Calculated properties

Q: What does PBE+D3 give for CaHgSb(101̄0) surface in P6̄2m (film 6.9 angstroms in thickness)?
A: The vacuum work function is 3.9 eV.

Task: estimate the LDA result for a Sn-on-Bi substitution (Sn_Bi) (site 1 of 2) in GeBi₂Sb₂Se₇ in P3m1 (1/6 substitution) (remark: doubtful).
Answer: total spin magnetic moment of the cell 0.000 μB and maximum local spin moment 0.000 μB

Task: estimate the GGA-PBEsol result for LuNiP in F4̄3m.
Answer: volume 16 Å³/atom

Q: What does GGA-PBEsol give for RuMnO₄ in Cmmm (remark: doubtful)?
A: The net spin moment is 0.3 μB/atom.